First-principles data

| crystal | system | method | remark | infrared intensity (per cell, field normal to the surface) [km/mol] |
|---|---|---|---|---|
| adsorbate-free Si(001)-(2x1) | band of the O-H stretch of OH bonded to Ge (one mode per cell) at the reacting site after the step H2O(g) → OH* + H* (at neighbouring atoms of two dimers in one row (bare Ge and bare Ge)), computational cell 2.4 nm² in area | rev-vdW-DF2 | not checked against measurements; the product may have lower forms | 2.5 |
| alpha-cristobalite SiO2 (101) surface carrying 4.9 × 10¹⁴ single silanols/cm² | band of the rock of CH3 bonded to N (the 2nd highest in wavenumber of 4 such; one mode per cell) at the reacting site after the step Hf-O-H* + SiH(NMe2)3 → Hf-O-SiH(NMe2)2* + HNMe2 (earlier: HfCl4 binds at O-H and loses Cl as HCl, then H2O replaces the grafted group's Cl with OH, releasing HCl (three times)), computational cell 1.6 nm² in area | GGA-PBEsol | not checked against measurements; the product may have lower forms | 7.3 |
| adsorbate-free Ru(0001) | band of the umbrella of CH3 bonded to Si (2 modes per cell) at the reacting site after the step SiMe3* → SiMe2* + Me* (earlier: SiMe3(NMe2) dissociates at its bond to NMe2), computational cell 1.0 nm² in area | GGA-PBEsol | not checked against measurements; the product may have lower forms | 8.9 |
| amorphous InGaZnO4 with 6.9 OH/nm² | band of the bend of OH bonded to two Zn (one mode per cell) at the reacting site before the step O-H* + TiCl4 → O-TiCl3* + HCl, computational cell 1.2 nm² in area | rev-vdW-DF2 | not checked against measurements; one small patch, and a learned potential made the glass | 5.1 |
| a-Si3N4 surface model with NH2 and NH terminations (areal densities of 4.3 and 4.3 nm⁻², respectively) | band of the antisymmetric N-H stretch of hydrogen-bonded NH2 bonded to Si (one mode per cell) at the reacting site before the step N-H* + HfCl4 → N-HfCl3* + HCl, computational cell 1.2 nm² in area | GGA-PBEsol | not checked against measurements; one small patch, and a learned potential made the glass | 2.4 |
| adsorbate-free Rh(111) | band of the antisymmetric deformation of CH3 bonded to O (2 modes per cell) at the reacting site before the step OMe* + H* → MeOH (earlier: MeOH dissociates at a bond to H), computational cell 1.0 nm² in area | rev-vdW-DF2 | not checked against measurements | 0.0 |
| adsorbate-free Mo(110) | band of the symmetric Mo-C stretch of CH bonded to two C and two Mo (mixed with the Mo-C stretch of CH bonded to two C and Mo; skeletal bend at CH bonded to two C and two Mo; one mode per cell) at the reacting site after the step RuCp2 → Ru(C5H5)* + C5H5*, computational cell 1.1 nm² in area | GGA-PBEsol | not checked against measurements; the product may have lower forms | 0.1 |
| adsorbate-free Ir(111) | band of the bend of IrH bonded to 9 Ir (the higher in wavenumber of 2 such; one mode per cell) at the reacting site after the step H2O → OH* + H* (H2O dissociates at a bond to H), computational cell 1.0 nm² in area | r2SCAN+rVV10 | not checked against measurements; the product may have lower forms | 2.4 |
| hydroxylated monoclinic HfO2(-111), with 2.3 terminal OH and 2.3 bridging OH per nm² | band of the symmetric C-H stretch of CH3 bonded to Al (one mode per cell) at the reacting site after the step O-H* + AlMe3 → O-AlMe2* + CH4, 1.3 nm² cell | r2SCAN+rVV10 | not checked against measurements; the product may have lower forms | 4.2 |
| hydroxylated α-Al2O3(0001) (15.3 bridging OH/nm²) | band of the antisymmetric Mo-F stretch of F bonded to Mo (one mode per cell) at the reacting site after the step O-H* + O-MoF5* → (O)2MoF4* + HF (earlier: MoF6 binds at O-H and loses F as HF), computational cell 1.4 nm² in area | GGA-PBEsol | not checked against measurements; the product may have lower forms; less sure, as it couples to atoms that were held | 0.0 |